alpha-aluminum oxide, phosphorus-on-aluminum substitution (PAl), q = -2, P relaxed off-site, no electron–phonon scattering, defect density 1e20 cm⁻³
functional: PBEsol (partly with r²SCAN force constants) + T-matrix and Boltzmann transport
remark: the same calculation in r2SCAN missed its lab check on dopants that give free carriers; the defect's scattering is probably a little low
⟨τph-def⁻¹⟩ at 2 THz: 2.4 ns⁻¹
⟨τph-def⁻¹⟩ at 3 THz: 13 ns⁻¹
⟨τph-def⁻¹⟩ at 4 THz: 130 ns⁻¹
⟨τph-def⁻¹⟩ at 6 THz: 280 ns⁻¹
⟨τph-def⁻¹⟩ at 8 THz: 230 ns⁻¹
⟨τph-def⁻¹⟩ at 12 THz: 240 ns⁻¹

gas-phase silylation CoCp2 + SiH4 → Co(SiH3)Cp + CpH
functional: PW6B95-D3(BJ)//ωB97X-D3(BJ)
remark: not checked against measurements
enthalpy of reaction at 298 K: 147.8 kJ/mol

HNMe2 adsorbed on bare monoclinic HfO2(-111), molecularly adsorbed at 0.76 per nm²
functional: RPA+rSE@PBEsol//r²SCAN+rVV10
remark: not checked against measurements
ΔE_ads (negative means binding): -1.72 eV

amorphous phase of In-Ga-Zn-O with 3:1:2 cation stoichiometry, In atom (neighbours O at 2.02, 2.05, 2.14, 2.25, 2.43 and 2.46 Å; nearest metal Ga at 3.09 Å; 3.33 Å from the defect) at interstitial H (charge 0; as H on metal; nearest metals Zn at 1.7 Å, Zn at 1.9 Å, Zn at 2.7 Å, In at 3.0 Å and Zn at 3.1 Å)
functional: LAK on r²SCAN geometries
remark: a learned potential made the glass; the structure isn't a minimum in HSE06; this form is never the stable one in HSE06
integrated s spin density within the atom's PAW sphere: -0.001 electrons
p-orbital spin population in the atom's PAW sphere: -0.001 electrons
d-projected spin population within the atomic PAW sphere: 0.000 electrons

single Cu adatom at an Si-substituted A-type step of Cu(111), with every second edge atom replaced by Si
functional: transition-state theory on r²SCAN+rVV10
remark: this method missed its lab check on barriers; the added element's arrangement is assumed
adatom jump rate per path on the terrace at 25 °C: 4.5e+10 s⁻¹
adatom jump rate per path on the terrace at 100 °C: 9.8e+10 s⁻¹

4-atom tungsten cluster on the (111) surface of aluminum, most stable structure located, not reacted with the substrate
functional: RPBE
remark: the same calculation in r2SCAN+rVV10 missed its lab check; rests on an intact structure that is metastable against reacting with the surface
cluster binding energy per atom vs. separated adatoms on the surface (positive = bound): 1.76 eV
energy required to detach a single atom from the cluster onto the bare surface as an isolated adatom: 2.16 eV
excess energy per atom relative to the bulk metal: 2.28 eV
per-atom atomization energy of the supported cluster, to free atoms and the bare surface: 5.38 eV

amorphous In-Ga-Zn oxide (In:Ga:Zn = 2:1:2), O atom (bonded to 2 In, 1 Ga and 1 Zn; 3.96 Å from the defect) at interstitial H (charge +1; as a hydroxyl; nearest metals Ga at 2.3 Å, Zn at 2.4 Å, Ga at 2.5 Å, Ga at 2.9 Å and In at 3.3 Å)
functional: HSE06 on r²SCAN geometries
remark: such values missed their lab check; a learned potential made the glass; includes a lasting rearrangement of the glass
¹⁷O QCC (C_Q): -1.42 MHz

the reaction CCCC* → CCC* + C* on Al-terminated γ-TiAl(110)
functional: rev-vdW-DF2
remark: not checked against measurements
surface reaction energy ΔE, each adsorbate in its own cell: -0.66 eV

molybdenum (#229), step along [001] on the (110) surface, unreconstructed monolayer-high step modeled by a (750) vicinal slab with 13.3 Å terraces, site-averaged over Mo having 10 neighbors within a radius of 3.25 Å
functional: DFT-PBEsol
outward relaxation perpendicular to the vicinal surface relative to the bulk-terminated position: -0.08 Å
average change from bulk in the lengths of bonds to neighboring atoms: -1.2 %
centre of gravity of the occupied d states referenced to the Fermi energy: -2.36 eV

HfO2:Sc (6.25 cat%) in the monoclinic P21/c phase with compensating V_O on 1.56% of sites, Hf30Sc2O63 SQS supercell, one configuration, matched to the polar phase's (001) plane at -1% biaxial strain, own lowest-energy orientation
functional: DFT-PBEsol
remark: not checked against measurements
shortest lattice parameter of the pseudocubic cell: 4.967 Å
median of the three pseudocubic lattice parameters: 5.169 Å
longest pseudocubic lattice parameter: 5.302 Å

amorphous InGaZnO4, O atom (neighbours Ga at 1.97 Å (which has 4 O), Zn at 2.03 Å (5 O), In at 2.09 Å (5 O), In at 2.33 Å (4 O); 2.39 Å from the defect) at an O vacancy (charge 0; the missing O was bonded to 1 In, 2 Ga and 1 Zn; nearest metals In at 1.6 Å, Zn at 2.0 Å, Ga at 2.3 Å, Ga at 2.5 Å and Ga at 2.8 Å)
functional: HSE06 on r²SCAN geometries
remark: such values missed their lab check; a learned potential made the glass; the sign means little, as η is near 1
¹⁷O QCC (C_Q): -1.67 MHz
asymmetry parameter of the nuclear quadrupole interaction: 0.91

amorphous phase of In-Ga-Zn-O with 2:1:3 cation stoichiometry, O atom (bonded to 2 In and 2 Zn at 1.91 to 2.43 Å), defect-free, melt-quenched sample 1
functional: DFT (r2SCAN)
remark: such values missed their lab check; a learned potential made the glass
¹⁷O QCC (C_Q): -1.48 MHz
asymmetry parameter of the nuclear quadrupole interaction: 0.88

amorphous phase of In-Ga-Zn-O with 2:2:1 cation stoichiometry, H atom (of a hydroxyl; nearest O at 0.973 and 2.33 Å; its O has Ga at 2.08 Å (which has 5 O), In at 2.23 Å (6 O), In at 2.33 Å (5 O)) at interstitial H (charge +1; as a hydroxyl; nearest metals Ga at 2.5 Å, In at 2.7 Å, Ga at 2.8 Å, Zn at 2.8 Å and In at 2.9 Å)
functional: HSE06 on r²SCAN geometries
remark: such values missed their lab check, which had only other elements; a learned potential made the glass
NQCC C_Q for ²H: 0.273 MHz
asymmetry parameter of the nuclear quadrupole interaction: 0.03

gaseous SiBr(NMe2), name: bromo(dimethylamido)silicon
functional: ωB97M-V//ωB97X-D3(BJ)
silicon 3p content of the orbital containing the added electron in the relaxed negative ion: 90 %
bromine 4p content of the orbital containing the added electron in the relaxed negative ion: 6 %
r_rms of the extra electron's orbital in the relaxed anion: 2.0 Å

clean (10-10) surface of GaN, etch step *GaCl + Cl2(g) → *GaCl-Cl + Cl (on 1 N) (Cl2 splitting its Cl-Cl bond; once the site has reacted with 1 Cl2), simulation cell with a 0.99 nm² cross-section parallel to the surface
functional: HSE06-D3(BJ)//r²SCAN+rVV10
remark: not checked against measurements; a barrierless path may exist; a higher saddle may lie on the way; a lower path may exist; other bonds change too; the product is barely a minimum; the product isn't quite the equation's; the saddle covers only a later part of the step; the saddle covers only part of the step
reverse barrier: 0.05 eV

gas-phase electron-impact dissociative ionization e + MoCl2(CO)3 → MoCl(CO)3⁺ + Cl + 2e
functional: PBE0-D3(BJ)//ωB97X-D3(BJ)
remark: not checked against measurements; a ground state's spin is unsure
thermochemical threshold at 0 K: 11.47 eV